DFT results

formula; space group; theory; states at the Fermi level per eV per atom of its element (Pd 4d); states at the Fermi level per eV per atom of its element (Cu 3d); states at the Fermi level per eV per atom of its element (Al 3p)
Pd2CuAl3; P-3m1; r²SCAN; 0.13; 0.050; 0.22